formula & system & method & remark & result \\
\hline
the gas-phase reaction Sb(OMe)3 → SbH(OMe)2 + HCHO & - & PBE0-D3(BJ) & not checked against measurements & enthalpy of activation, ΔH‡, at T = 298 K for one step 182.3 kJ/mol; entropy change from reactants to transition state at 298 K and 1 bar, one step -9 J/(mol K) \\
gas-phase reaction TaCl5 + NH3 → TaCl4(NH2) + HCl & - & PBE0-D3(BJ) & not checked against measurements; the barrier from the reactants' complex may be much higher & ΔH‡ (298 K), one step, relative to separated reactants 22.3 kJ/mol; entropy change from separated reactants to the transition state of one step (298 K, 1 bar) -144 J/(mol K) \\
gas-phase addition of HCl to MoOCl3 to form Mo(OH)Cl4 & - & ωB97M-V//ωB97X-D3(BJ) & not checked against measurements & enthalpic barrier at 298 K from infinitely separated reactants along the doublet reaction path 54.9 kJ/mol \\
the gas-phase reaction HCl + cyclo[NHSiH2NHSiH2] → NH2SiH2NHSiH2Cl & second reactant: a molecular model of a silazane ring of two Si; surface modeled: silicon nitride & PW6B95-D3(BJ)//ωB97X-D3(BJ) & not checked against measurements; a structure keeps a stray imaginary mode & enthalpic barrier at 298 K from infinitely separated reactants along the singlet reaction path 17.5 kJ/mol \\
protonolysis reaction MoF6(g) + HI(g) → MoF5I(g) + HF(g) & - & PW6B95-D3(BJ)//ωB97X-D3(BJ) & the same calculation in ωB97M-V missed its lab check on activation energies & enthalpic barrier at 298 K from infinitely separated reactants along the singlet reaction path 94.0 kJ/mol \\
gas-phase reaction IrF5 + SiH4 → IrHF4 + SiH3F & - & ωB97M(2)//PBE0-D3(BJ) & not checked against measurements; the reactants first form a complex; oxidative addition wasn't searched & ΔH‡ (298 K), one step, relative to separated reactants -103.0 kJ/mol \\
gas-phase reaction B(NEt2)3 + H2O → B(NEt2)2(OH) + HNEt2 & - & ωB97M-V//PBE0-D3(BJ) & not checked against measurements; the barrier from the reactants' complex may be much higher & ΔH‡ (298 K), one step, relative to separated reactants 99.6 kJ/mol; single-step Gibbs energy of the transition state relative to separated reactants at 298 K and 1 bar 144 kJ/mol; single-step Gibbs energy of the transition state relative to separated reactants at 500 K and 1 bar 174 kJ/mol; single-step Gibbs energy of the transition state relative to separated reactants at 700 K and 1 bar 202 kJ/mol \\
gas-phase reaction Ti(C5Me5)(OMe)3 + HF → Ti(C5Me5)F(OMe)2 + MeOH & - & PBE0-D3(BJ) & not checked against measurements; the reactants first form a complex; the barrier from the reactants' complex may be much higher & ΔH‡ (298 K), one step, relative to separated reactants -26.0 kJ/mol; entropy change from separated reactants to the transition state of one step (298 K, 1 bar) -169 J/(mol K) \\
gas-phase reaction PH2(NCO) → PH + HNCO & - & ωB97M-V//PBE0-D3(BJ) & not checked against measurements; the products need a change of spin & enthalpy of activation, ΔH‡, at T = 298 K for one step 266.0 kJ/mol; ΔG^‡ for one step at 298 K, 1 bar 265 kJ/mol; ΔG^‡ for one step at 500 K, 1 bar 264 kJ/mol; ΔG^‡ for one step at 700 K, 1 bar 263 kJ/mol \\
gas-phase reaction CrO2(OiPr)2 → CrO2(OH)(OiPr) + propene & - & PBE0-D3(BJ) & not checked against measurements & enthalpy of activation, ΔH‡, at T = 298 K for one step 214.4 kJ/mol; entropy change from reactants to transition state at 298 K and 1 bar, one step 12 J/(mol K) \\
the gas-phase reaction Hf(NEtMe)4 → HfH(NEtMe)3 + MeN=CHMe & - & PBE0-D3(BJ) & not checked against measurements; the saddle lies below the separated products & enthalpy of activation, ΔH‡, at T = 298 K for one step 168.2 kJ/mol; entropy change from reactants to transition state at 298 K and 1 bar, one step -12 J/(mol K) \\
gas-phase metathesis of Al(CH3)2Cl with SiH3N(CH3)2 to form Al(N(CH3)2)(CH3)Cl and SiH3CH3 & - & PW6B95-D3(BJ)//ωB97X-D3(BJ) & not checked against measurements & enthalpic barrier at 298 K from infinitely separated reactants along the singlet reaction path -1.2 kJ/mol \\
protonolysis reaction WCl6 + (CH3)2NNH2 → W(CH3N(CH3)NH)Cl5 + HCl in the gas phase & - & PW6B95-D3(BJ)//ωB97X-D3(BJ) & the same calculation in ωB97M-V missed its lab check on activation energies & enthalpic barrier at 298 K from infinitely separated reactants along the singlet reaction path 55.6 kJ/mol \\
gas-phase reaction Ti(tBu)(OMe)3 → TiH(OMe)3 + Me2C=CH2 & - & ωB97M(2)//PBE0-D3(BJ) & not checked against measurements & enthalpy of activation, ΔH‡, at T = 298 K for one step 155.0 kJ/mol \\
the gas-phase insertion RhCl(PF3)2 + SiH2 → Rh(SiH2Cl)(PF3)2 & - & ωB97M-V//ωB97X-D3(BJ) & this method missed its lab check on activation energies & enthalpic barrier at 298 K from infinitely separated reactants along the singlet reaction path -200.2 kJ/mol \\
gas-phase reaction SiH3(NiPr2) → SiH3(NHiPr) + propene & - & ωB97M(2)//PBE0-D3(BJ) & not checked against measurements & enthalpy of activation, ΔH‡, at T = 298 K for one step 286.7 kJ/mol \\